Simulation summary

According to r2SCAN+rVV10//rev-vdW-DF2, the TiCl4/TiSi2(021) adsorption system (C49 phase, Si outermost layer, axes ordered a < c < b) (remark: the same calculation in rev-vdW-DF2 missed its lab check on binding energies) has a harmonic Gibbs free energy of adsorption at 10 Pa and 200 °C of 0.73 eV, a harmonic Gibbs free energy of adsorption at 10 Pa and 300 °C of 0.95 eV and a harmonic Gibbs free energy of adsorption at 10 Pa and 400 °C of 1.18 eV.
At the rev-vdW-DF2 level, single tungsten adatom on suspended monolayer TaS2 (1H polytype) without defects (at its adsorption site) (remark: the same calculation in r2SCAN+rVV10 missed its lab check) shows an out-of-plane distance from the centre plane of the sheet of 2.00 Å.
According to rev-vdW-DF2, a pseudomorphic Pt overlayer on single-layer MoS2 (remark: the same calculation in r2SCAN+rVV10 missed its lab check on wetting) has a ΔEf (ML 1) per atom vs. unstrained bulk metal, negative for wetting of 1.81 eV, a film growth energy per atom for monolayer 2, referenced to the relaxed bulk metal of 0.27 eV, a film growth energy per atom for monolayer 3, referenced to the relaxed bulk metal of 0.17 eV and an energy per unit area to cover the bare substrate with one monolayer taken from the bulk metal of 3.34 J/m².
According to rev-vdW-DF2 on r2SCAN+rVV10 geometries, one NO molecule in organosilicate glass (SiCOH) with two methyl groups to three Si (modelled as Si27C18O45H54) (at one cell's lowest site, centred 2.52 Å from the nearest atom of the undisturbed glass, closest contact N to O 2.68 Å) (remark: not checked against measurements; the glass is a bond-switching model; the search can miss sites where the gas takes an electron or reacts; a structure isn't fully relaxed) has an E_sol (vs. free gas, < 0 if bound) of -0.21 eV.
According to r2SCAN+rVV10, hexafluoroacetylacetone (enol) adsorbed on amorphous SiO2 with 2.1 OSiMe3 and 2.1 OH per nm² (coverage 0.69 per nm², intact) (remark: one small patch, and a learned potential made the glass; the surface is metastable, as it has a lower form) has an E_def,surf of 0.10 eV, an E(adsorbate in adsorbed geometry) − E(relaxed free adsorbate) of 0.06 eV, an interaction energy of the deformed adsorbate and surface of -0.84 eV and a non-local van der Waals contribution to the adsorption energy of -0.54 eV.
At the r2SCAN+rVV10//rev-vdW-DF2 level, the reaction Ru(acac)2(CO)2(g) + 2 CH3OH(g) → Ru(s) + 9/2 C2H4(g) + 3 CO2(g) + 2 HCHO(g) (acac: acetylacetonate) (remark: this method missed its lab check, putting depositions too far uphill) shows a reaction energy (electronic) of 5.21 eV, a thermodynamic driving force as ΔG of reaction at 200 °C, each gas at 1 bar of 0.01 eV, a thermodynamic driving force as ΔG of reaction at 300 °C, each gas at 1 bar of -0.94 eV and a thermodynamic driving force as ΔG of reaction at 400 °C, each gas at 1 bar of -1.89 eV.
According to hybrid DFT (HSE06), an O(i) center in wurtzite AlN (charge -1, spin 1/2, about Cs symmetry, nucleus: Al with 4 N at 1.77 to 1.91 Å, 1.77 Å from the atom with the most spin) (remark: this charge is never the stable one; the isotropic part lacks core polarization) has a ²⁷Al isotropic hyperfine coupling constant of -28.4 MHz and a ²⁷Al dipolar hyperfine coupling b (A∥ = a_iso + 2b) of 2.11 MHz.
At the harmonic transition-state theory on rev-vdW-DF2 level, Al(CH3)2Cl* dissociation to Al(CH3)2* + Cl* at the (111) surface of copper (remark: this method missed its lab check on barriers) shows a log10 of the forward rate constant in s⁻¹ at 200 °C of 10.7, a log10 of the forward rate constant in s⁻¹ at 300 °C of 11.2, a log10 of the forward rate constant in s⁻¹ at 400 °C of 11.6, a log10 of the reverse rate constant in s⁻¹ at 300 °C, per site at unit coverages of 12.1 and a log10 of the reactive uptake coefficient per gas-surface collision at T = 300 °C of 0.0.